Calculated properties

Within r2SCAN, a pair made of an oxygen vacancy defect and niobium on the hafnium site (Vac_{O}–Nb_{Hf}) in monoclinic hafnium dioxide (P21/c) (3-fold Hf-coordinated O site, mean distance 2.08 Å, total magnetic moment 1 μB for q = +2 and 0 μB for q = +1) is found to have a ΔQ (+2/+1) of 3.17 amu^½ Å and a largest atom displacement on changing charge state, +2/+1 of 0.15 angstrom. Hydrogen in an interstitial position (H_{i}) in α-quartz silicon dioxide (P3221) (spin magnetic moments of 0 and 1 μB in charge states +1 and 0, respectively) was studied in r2SCAN (remark: one charge is never the lowest (negative U)), where its ΔQ (+1/0) equals 4.24 amu^½ Å and its largest atom displacement on changing charge state, +1/0 equals 1.51 angstrom.